- CaMn2SnO6 in R3: r2SCAN+U largest atom-resolved magnetic moment 4.07 μB, saturation magnetization 0.80 T, FM stabilisation energy against the most favourable competing order 31 meV per magnetic atom
- BaCu2Se2 in I4/mmm: r²SCAN D_calc 6.52 g/cm³, energy above the convex hull of competing phases 28 meV/atom, atomization energy per atom 4.00 eV/atom
- Ti2Ta3Mo4 in P-3m1: the Boltzmann equation for a metal (on r2SCAN's electron-phonon coupling, with PBEsol's spin-orbit correction) electron mean free path λ at 300 K (r2SCAN, with any SOC correction) 3.0 nm, resistivity due to phonon scattering at 300 K, calculated with the r2SCAN functional and any correction for spin-orbit interaction 32.22 μΩ·cm, r2SCAN resistivity of a square wire of width 8 nm at 300 K, including any spin-orbit correction 37.4 μΩ·cm, Drude relaxation time at 300 K 6.5 fs, r2SCAN electrical resistivity anisotropy ratio (max/min, including any SOC correction) 1.16, ρph(300 K) along the best-conducting direction (r2SCAN, SOC-corrected where applicable) 29.25 μΩ·cm
- Y3VO6 in R-3: r2SCAN+U frequency of the lowest-lying optical mode 109 cm^-1